Computed values

1. Nb5TiC5 (No. 12): DFT-r2SCAN shear modulus 170 GPa, Young's modulus of elasticity 422 GPa, negative ratio of transverse to axial strain 0.24, mass density 7.26 g/cm³, bulk modulus (K) 269 GPa, universal anisotropic index 0.18
2. Al9Mg2Y (No. 166): DFT-r2SCAN V/N 18.6 Å3/atom
3. PdIr3Mg2Si4 (No. 115): DFT-r2SCAN V/N 15.8 Å3/atom
4. Au2Nb4CN (No. 164): DFT-r2SCAN avg. Bader vol. (Nb) 13.0 Å3, avg. Bader vol. (Au) 22.8 Å3, avg. Bader vol. (C) 11.3 Å3, avg. Bader vol. (N) 10.0 Å3
5. Pb2Rb3Br5Cl2 (No. 139): DFT-HSE06 theoretical Eg^dir 2.64 eV, theoretical band gap in the presence of spin-orbit coupling 1.64 eV, theoretical SOC-corrected minimum direct gap 1.64 eV
6. LaCu2SiP (I4mm): DFT-r2SCAN minimum silicon–phosphorus bond distance d_min 2.34 Å, minimum copper–silicon bond distance d_min 2.38 Å, minimum lanthanum–phosphorus bond distance d_min 3.13 Å
7. Ga4Ba3O9 (No. 2): DFT-r2SCAN conduction-band effective mass 0.39 m_e
8. NiSbO2I (No. 11): r2SCAN+U+rVV10 conduction-band effective mass 8.60 m_e
9. SnS (No. 83): r2SCAN+rVV10 theoretical electronic band gap 0.83 eV; vs experimental value: SnS (Pnma): band gap 1.08 eV (300 K, optical absorption)
10. FeMo2W (No. 65): DFT-r2SCAN mean Bader effective charge QB of W -0.08 e, mean Bader effective charge QB of Mo 0.08 e, mean Bader effective charge QB of Fe -0.08 e
11. BaHfS3 (Pm-3m): r2SCAN+rVV10 V/N 24.6 Å3/atom
12. Ba6Bi2NSe (P21/c): r2SCAN+rVV10 ΔEf -1.23 eV atom⁻¹
13. VCdCsCl6 (No. 5): r2SCAN+U+rVV10 density-of-states mass of conduction electrons 11 m_e, CB effective density of states at room temperature 9.1e+20 per cm³, energy separation to the next conduction band of the same spin 1.18 eV, effective mass (holes) 16 m_e, hole DOS effective mass 8.8 m_e, hole effective density of states (Nv) at room temperature 6.6e+20 per cm³
14. Al3PtY (No. 107): DFT-r2SCAN imaginary part of the interband dielectric function at 3 eV 14, imaginary part of the interband dielectric function at 5 eV 8.3
15. NaLi2TlI4 (I-42m): r2SCAN shifted to the HSE06 gap with spin–orbit coupling ordinary refractive index at 589 nm 1.92, c-axis refractive index at 589 nm 1.97
16. Heusler AlTaRu2 (No. 225), 99Ru Mössbauer spectrum: DFT-r2SCAN Ru isomer shift relative to Ru metal -0.27 mm/s, quadrupolar coupling constant at the Ru nucleus 0.00 mm/s
17. AgKSe (No. 129): r2SCAN+rVV10 energy separation ΔE to the next valence band 0.00 eV
18. C12H12Cl4N2O2Pu (P-1): r2SCAN+rVV10 elastic constant C44 10.2 GPa, elastic constant C55 14.8 GPa, elastic constant C66 11.2 GPa, elastic constant C14 -4.8 GPa, elastic constant C15 -15.0 GPa, elastic constant C16 12.3 GPa
19. Sr2MgRuO6 (Fm-3m): DFT-r2SCAN orbital-resolved DOS at EF for Sr 4d (eV⁻¹ per Sr atom) 0.059, orbital-resolved DOS at EF for Ru 4d (eV⁻¹ per Ru atom) 1.22, orbital-resolved DOS at EF for O 2p (eV⁻¹ per O atom) 0.31
20. Li2PuAsN (I4/mcm): DFT-r2SCAN conduction-band effective mass 0.43 m_e
21. GaAgV (No. 11): DFT-r2SCAN ρλ along the worst axis 98.5 ×10⁻¹⁶ Ω m²
22. Sn2Ni2Ba (No. 129): DFT-r2SCAN hyperbolic bandwidth 0.00 eV, avg. Im ε_inter for λ from 800 to 2500 nm 36
23. Fr2PdC2 (P-3m1): DFT-r2SCAN ΔEf 0.00 eV atom⁻¹
24. GaV5Si2 (No. 140): DFT-r2SCAN mean Bader effective charge QB of V 0.73 e, mean Bader effective charge QB of Ga -1.13 e, mean Bader effective charge QB of Si -1.25 e